First-principles data

PtNiGeSi, (010) film, thickness of about 12 Å, with substitution of the outermost Pt by Ir by WC (remark: doubtful) → density of states at the Fermi level 0.341 states/eV per atom
Pb2TeSe (Pmc21), (110) surface, 16.1 Å film by DFT-LDA (remark: doubtful: it includes the strain energy of another functional's geometry) → surface energy 0.21 J/m2